amorphous SiOCN containing 11 atomic percent hydrogen (modeled as Si40O40N18C10H14), reaction Si-N + H2O → Si-OH + H-N of one molecule with one Si-N bond, one 1.68 Å Si-N bond singled out for a low TS, attacked Si center bearing 3 O and 1 N, outgoing N attached to 1 H and 2 Si with its other bonds 118° and 125° from the one that breaks by r²SCAN+rVV10 (remark: this method missed its lab check on reaction energies; the glass is a bond-switching model; the attacked bond doesn't fully break) -> energy of reaction from the separated gas molecule and glass, negative when energetically favored -1.09 eV
T1-pentamolybdenum trisilicide by r²SCAN (remark: not checked against measurements) -> λep 0.492, a-axis transport EPC constant 0.473, λtr,c 0.483, ωln (log-averaged phonon frequency) 22.3 meV
bare buckled-dimer Si(100), p(2×2) cell, following chlorine adsorption to 13.5 × 10¹⁴ cm⁻², in-plane supercell area: 1.18 nm2 by RPBE//r²SCAN+rVV10 (remark: a rebuilt layer, which a real surface needn't reach; r2SCAN+rVV10 missed its lab check on level shifts) -> ΔV_vac relative to the unmodified surface, referenced to the bulk-like potential in the slab interior 0.71 eV
gas-phase dissociation Te(SiMe3)F → TeF + SiMe3 by PBE0-D3(BJ)//ωB97X-D3(BJ) (remark: not checked against measurements) -> BDE at 0 K 2.82 eV
amorphous SiO2 with 4.1 OH/nm², reaction O-H* + Ru(acac)3 → O-Ru(acac)2* + Hacac (Ru(acac)3 = tris(acetylacetonato)ruthenium) at a full inhibitor layer of (dimethylamino)trimethylsilane (bound by SiMe3(NMe2) + H* → SiC3H9* + C2H7N; 2.8 per nm²), less one molecule per cell,, A = 1.45 nm², P = 10 Pa by transition-state theory on optB88-vdW//r²SCAN+rVV10 (remark: not checked against measurements; crowded by its periodic images; from a constrained structure, not a true saddle; one patch of a glass that a learned potential made; the slab has a lower form; the top may be a constrained point on the way into the layer; with estimated vibrations) -> Ea(from adsorbed state, 250 °C) in the Arrhenius rate law 1.83 eV, lg(k/s⁻¹) for the reaction starting from the adsorbed state, 250 °C -7.1
amorphous InGaZnO4 cooled from the melt at 270 K/ps, O atom (bonded to 2 In and 1 Ga; 3.80 Å from the defect) at an O vacancy (charge 0; the missing O was bonded to 2 In and 1 Ga; nearest metals In at 1.7 Å, In at 1.8 Å, Ga at 2.4 Å, Ga at 3.5 Å and In at 3.7 Å) by r²SCAN (remark: not checked against measurements; a learned potential made the glass; includes a lasting rearrangement of the glass; with the core hole its sign may differ) -> ΔEB(O 1s, initial state) with respect to the pristine-film O average -0.53 eV, ΔEB(O 1s, initial state) with respect to the same site in the defect-free cell 0.43 eV
amorphous Al2O3 with 7.2 OH per nm², HfCl4 adsorbed on a full inhibitor layer of ethanol (bound by EtOH + OH* → C2H5O* + H2O; 5.4 per nm²), 1.11 nm² cell, gas at 10 Pa by transition-state theory on HSE06-D3(BJ)//r²SCAN+rVV10 (remark: not checked against measurements; one patch of a glass that a learned potential made; the slab has a lower form; with estimated vibrations) -> common logarithm of the fraction of sites occupied by the intact molecule at equilibrium at 250 °C, disregarding reactions -3.9
polar orthorhombic (Pca21) HfO2 with Eu on 6.25% of the cation sites and compensating vacancies on 1.56% of the O sites, stress-free, one quasi-random Hf30Eu2O63 cell, single domain, axis 1 the long one and 3 along the polarization as counted from fluorite by r²SCAN (remark: not checked against measurements) -> C11 359 GPa, C22 389 GPa, C33 387 GPa, C23 127 GPa, C13 108 GPa, C12 140 GPa
Mo(110) bearing 3.6 terrace F per nm², etch step *MoF2 + *F → MoF3(g) (the Mo is an adatom, and takes F from the terrace), in-plane supercell area: 1.12 nm2 by rev-vdW-DF2//r²SCAN+rVV10 (remark: not checked against measurements; a structure isn't fully relaxed; its electronic state is in doubt; the open-shell product is less sure) -> energy to desorb the gaseous product 4.10 eV
MgO [Fm-3m], B on Mg's site, in its lowest form at each charge by r²SCAN (remark: not checked against measurements) -> ε(+/0) − Ev 4.74 eV, pressure coefficient of the (+1/0) charge transition level with respect to the valence band edge -6 meV/GPa, rate of change with pressure of EC − ET for the (+1/0) level 67 meV/GPa
bare Ru(0001), O atom (bonded to C and Hf) of intact adsorbed Hf(OMe)4, coverage 0.99 per nm² by r²SCAN on r²SCAN+rVV10 geometries -> ground-state QTAIM charge of O -1.23 e
pristine GaAs(110), Cl atom (bonded to Mo; one of 2 alike) of intact adsorbed MoO2Cl2, adsorbate coverage of 0.74 per nm² by r²SCAN ΔSCF on r²SCAN+rVV10 geometries (remark: not checked against measurements) -> Cl 2p3/2 CLS in the initial-state approximation, relative to Cl bonded to Mo in isolated MoO2Cl2 molecules -1.16 eV
the gas-phase ligand exchange Si(CH3)3(N(CH3)2) + SiH2Cl2 → SiCl(CH3)2(N(CH3)2) + SiH2ClCH3 by transition-state theory with Eckart tunneling on ωB97M-V//ωB97X-D3(BJ) (remark: not checked against measurements) -> log₁₀ of the rate coefficient in cm³ molecule⁻¹ s⁻¹ at 100 °C in the high-pressure limit -41.2, log₁₀ of the rate coefficient in cm³ molecule⁻¹ s⁻¹ at 200 °C in the high-pressure limit -35.8, log₁₀ of the rate coefficient in cm³ molecule⁻¹ s⁻¹ at 300 °C in the high-pressure limit -32.3, log₁₀ of the rate coefficient in cm³ molecule⁻¹ s⁻¹ at 400 °C in the high-pressure limit -29.8
iridium [#225], freestanding 0.22 nm thick membrane with (111) surface orientation, made, 1 monolayer, 300 K, transport along [10-1] by RPBE on rescaled r²SCAN geometries (remark: not checked against measurements; the relaxation wasn't fully converged) -> width-normalized ballistic conductance 9.64 G₀/nm, ballistic conductance per unit area 3.33 ×10¹⁵ S/m², bulk-normalized ballistic conductance per area 1.67, bulk-normalized conductivity (CRTA, same τ as bulk) 1.69, majority-spin fraction of the ballistic conductance 32 %
bare monoclinic HfO2(001), ordered monolayer of the amine C12H27N (R-NH2 → RNH2*, R = dodecyl), 2.53 molecules per nm², 2 per cell by rev-vdW-DF2 (remark: includes a rearrangement of the surface) -> n(gauche) for the tail bonds 0 per cell, mean number of adsorbate–substrate bonds 1 per molecule, average distance from the adsorbate's N to the surface Hf atoms it is bonded to 2.33 Å
gaseous MnCp(CO)2(PF3) by PBE0-D3(BJ) -> min. d(Mn-C) (central atom–ligand) 1.772 Å, maximum centre–ligand Mn–C bond distance 2.128 Å, Mn-P internuclear separation (center-ligand) 2.074 Å, IAO net atomic charge on the central manganese atom 0.41 e, QTAIM charge on the central Mn 0.81 e